Computed values

ZrNbC₂ in R3m, #160 was studied in PBEsol+SOC, where its density of electronic states g(E) within roughly 0.2 eV on either side of the Fermi level equals 0.530 states/eV per atom and its average v_F equals 2.888 10⁵ m/s. Within PBEsol, Li₂CdSnSe₄ in I4̄2m, #121 is found to have a min. optical phonon freq. at Γ (imag. as negative) of 50.91 cm-1. B3As2N in Cmc21 was studied in PET-OMAD-S (machine-learned potential), where its polycrystalline transverse sound velocity equals 5.612 km s⁻¹ and its Debye temperature derived from elastic moduli equals 837.6 K. Within LDA+SOC, Ga3AlP4 in P-4m2 (-0.75% biaxial strain in the (001) plane) is found to have a calculated band gap of 1.37 eV.